Calculated properties

| compound | symmetry | theory | formation energy [eV/atom] |
|---|---|---|---|
| AlGaZnTe<sub>4</sub> | I-4, #82 | r2SCAN+rVV10 | -0.50 |